First-principles data

Within r2SCAN ΔSCF, the (S_N + Ga_Al) complex in wurtzite aluminum nitride in P6₃mc (charge +1, atom: Al with 3 N at 1.85 Å and 1 S at 2.26 Å, 2.3 Å from the defect) (remark: such values missed their lab check, which had only other elements) is found to have an Al 2p core-level shift relative to the perfect crystal of 0.69 eV, an initial-state term of ΔEB(Al 2p) (defective minus perfect crystal) of 0.77 eV and a final-state contribution to the Al 2p core-level shift relative to the perfect crystal of -0.08 eV.
Within PBEsol ΔSCF on HSE06 geometries, an Al atom (bonded to 4 O at 1.71 to 1.86 Å; 4.5 Å from the defect's centre; 3.2 Å into the amorphous Al2O3 from the interface) at a Si dangling bond (backed by two Si and one O) (charge 0; spin moment 1 μB; 0.6 Å into the Si from the interface) in a stack of Si(001)–Al₂O₃ interface (remark: atoms' shifts narrowly missed their lab check; one small model of the interface; the mean of any spin-split line; the frozen core made Al's shifts 12% off in test molecules) is found to have an Al 2p core-level shift (CLS) referenced to the same atom in the defect-free cell of -0.05 eV.